DFT results

| Crystal | Symmetry | Case | Method | Remark | ΔEf [eV] |
|---|---|---|---|---|---|
| ordered Sn0.25Ge0.75 | R3m | point defect Ge_i^{0}, 28-atom cell, Ge-rich growth conditions | GGA-PBE | doubtful: it includes the strain energy of another functional's geometry | 2.96 |
| LaCoSi | P4/nmm | point defect Si_Co^{0}, pure-element reservoirs, 24-atom supercell | r²SCAN | doubtful: it includes the strain energy of another functional's geometry | 0.92 |